{"compound": "CCeCr2Si2", "space_group": "P4/mmm", "system": "neutral C_{Si}, supercell of 24 atoms", "method": "HSE03", "density of states within about 0.4 eV of the Fermi level [states/eV per atom]": 0.669}
{"compound": "AsLa2Te", "space_group": "P4/mmm", "system": "neutral As_{Te}, supercell of 32 atoms", "method": "DFT-PBEsol", "density of states within about 0.4 eV of the Fermi level [states/eV per atom]": 0.415}
{"compound": "LaMgNi2Si2", "space_group": "C2/m", "system": "Co_{Ni}, site fraction 1/8", "method": "hybrid DFT (HSE06)", "density of states within about 0.4 eV of the Fermi level [states/eV per atom]": 0.467}
{"compound": "GaIn2Sb3Te9", "space_group": "Cm", "method": "r2SCAN+D3(BJ)", "density of states within about 0.4 eV of the Fermi level [states/eV per atom]": 0.161}
{"compound": "BaPdSr3", "space_group": "Pm-3m", "system": "K_{Ba}, site fraction 1/8", "method": "r2SCAN+SOC", "density of states within about 0.4 eV of the Fermi level [states/eV per atom]": 0.828}
{"compound": "Ti2ZnGa", "space_group": "P4/mmm", "system": "Li substituting for Ga, 1 in 8", "method": "DFT (r2SCAN)", "density of states within about 0.4 eV of the Fermi level [states/eV per atom]": 0.833}
{"compound": "In6N2P3Sb", "space_group": "Pm", "system": "S substituting for P (site 2 of 3), 1 in 6", "method": "v2-sregTM", "density of states within about 0.4 eV of the Fermi level [states/eV per atom]": 0.156}
{"compound": "NbW2MoS8", "space_group": "Pmm2", "system": "neutral S vacancy (site 3 of 4), 24-atom cell", "method": "MS-B86bl", "density of states within about 0.4 eV of the Fermi level [states/eV per atom]": 0.178}
{"compound": "GaRhZn2", "space_group": "P4/mmm", "system": "Co_{Rh}, site fraction 1/8", "method": "hybrid DFT (HSE06)", "density of states within about 0.4 eV of the Fermi level [states/eV per atom]": 0.323}
{"compound": "HNi2", "space_group": "P-3m1", "system": "neutral Va_{H}, supercell of 27 atoms", "method": "DFT (r2SCAN)", "density of states within about 0.4 eV of the Fermi level [states/eV per atom]": 1.052, "spin polarisation near the Fermi level [%]": -63.87, "net spin moment of the cell [μB]": 7.743, "largest spin moment on one atom [μB]": 0.595}
{"compound": "Mo8Ti", "space_group": "I4/mmm", "system": "neutral Ti_{Mo} (next to 6 Mo and 2 Ti), supercell of 27 atoms", "method": "DFT-PBEsol", "density of states within about 0.4 eV of the Fermi level [states/eV per atom]": 0.616}
{"compound": "HfRh4Zn2Si", "space_group": "P4/mmm", "system": "Ga substituting for Si, 1 in 4", "method": "r2SCAN+D3(BJ)", "density of states within about 0.4 eV of the Fermi level [states/eV per atom]": 0.217}
{"compound": "CaGa6Pd4", "space_group": "P-6m2", "method": "optB88-vdW", "density of states within about 0.4 eV of the Fermi level [states/eV per atom]": 0.345}
{"compound": "Cu4Hf3Si4", "space_group": "Immm", "method": "DFT (LDA)", "density of states within about 0.4 eV of the Fermi level [states/eV per atom]": 0.395}
{"compound": "Ag4Sn2Se5", "space_group": "R-3m", "method": "DFT (r2SCAN)", "density of states within about 0.4 eV of the Fermi level [states/eV per atom]": 0.454}
{"compound": "Ga2Nb3W3", "space_group": "R32", "method": "DFT (r2SCAN)", "density of states within about 0.4 eV of the Fermi level [states/eV per atom]": 0.874, "energy of mixing from W3Ga and Nb3Ga in the Pm-3n structure [meV/atom]": 0.756}